According to DFT (r2SCAN), a (010)-oriented Ta2TiVC4 surface in C2/m (7.7 Å film) has a WF of 3.9 eV.